Computed values

We ran PBEsol on B5GaP6 (P31m) and found that its direction-averaged hole mass m_h (harmonic mean) is 0.339 mₑ. We ran PBE+D3(BJ) on BiLi5O (F-43m) (external pressure of 4 GPa) and found that its direction-averaged hole mass m_h (harmonic mean) is 0.166 mₑ.